DFT results

With DFT (r2SCAN), we obtain for orthorhombic RbKPuO4 in Cmcm, No. 63 a CBM effective mass of 2.60 m_e.
Calculations on LaP2 in P21/c with DFT (r2SCAN) yield a CBM effective mass of 0.40 m_e.